First-principles data

amorphous SiO2 with 4.1 OH per nm², MoF6 adsorbed on a full inhibitor layer of ethanol (bound by EtOH + OH* → C2H5O* + H2O; 3.4 per nm²), 1.45 nm² cell / optB88-vdW//r²SCAN+rVV10 (remark: not checked against measurements; one patch of a glass that a learned potential made; the slab has a lower form) / molecular ΔE_ads (negative for binding): -0.50 eV